{"formula": "amorphous InGaZnO₄ cooled from the melt at 3 K/ps", "case": "Ga atom (with a share of the trapped electrons; neighbours O at 1.82, 1.84 and 1.86 Å; nearest metal Ga at 2.37 Å; 1.73 Å from the defect) at an O vacancy (charge 0; the missing O was bonded to 3 Ga; nearest metals Ga at 1.7 Å, Ga at 1.9 Å, Ga at 2.4 Å, Ga at 2.8 Å and Zn at 3.3 Å)", "xc": "HSE06 ΔSCF on r2SCAN geometries", "remark": "not checked against measurements; a learned potential made the glass", "XPS chemical shift ΔEb of the Ga 2p level relative to its mean in the defect-free film [eV]": -0.54}
{"formula": "zinc-blende gallium(III) phosphide", "case": "Zr-on-Ga substitution", "xc": "HSE06 hybrid DFT", "remark": "less sure for a partly filled d or f shell; this method missed its lab check", "(1+/0) charge transition level above the VBM [eV]": 1.30, "(1+/0) charge transition level below the CBM [eV]": 0.96, "(0/1−) charge transition level above the VBM [eV]": 1.99, "(0/1−) charge transition level below the CBM [eV]": 0.27}
{"formula": "initially clean NiSi(010) (Pnma setting, b the shortest axis) after adsorption of 7.1 Br/nm²", "case": "reaction Br(g) → Br(surface), 1.13 nm² cell", "xc": "RPBE//r2SCAN+rVV10", "remark": "not checked against measurements; a rebuilt layer, which a real surface needn't reach; the starting surface has a lower form", "avg. reaction energy, zero to current coverage [eV]": -2.28}
{"formula": "non-crystalline Al₂O₃ with 7.2 surface OH groups per square nanometer", "case": "reaction O-[C4H12NSi]* + MoO2Cl2 → O-MoOCl2(O[C4H12NSi])* at a full inhibitor layer of bis(dimethylamino)dimethylsilane (bound by SiMe2(NMe2)2 + H* → SiC4H12N* + C2H7N; 1.8 per nm²), 1.11 nm² cell, gas at 10 Pa", "xc": "transition-state theory on HSE06-D3(BJ)//r2SCAN+rVV10", "remark": "not checked against measurements; one patch of a glass that a learned potential made; the slab has a lower form; with estimated vibrations", "common logarithm of the forward reaction rate coefficient (per second, from the adsorbed state) at 400 °C": -4.6}